{"compound": "CN* adlayer on β-Mo2N(001) (Mo/N termination)", "system": "1.08 nm² cell", "method": "rev-vdW-DF2", "work function Φ at 0.9 nm⁻² [eV]": 4.45, "mean net charge per adsorbate from Bader analysis, coverage 0.9 per nm² [e]": -1.25, "work function Φ at 1.9 nm⁻² [eV]": 4.71, "mean net charge per adsorbate from Bader analysis, coverage 1.9 per nm² [e]": -1.25, "work function Φ at 3.7 nm⁻² [eV]": 5.38, "mean net charge per adsorbate from Bader analysis, coverage 3.7 per nm² [e]": -1.20}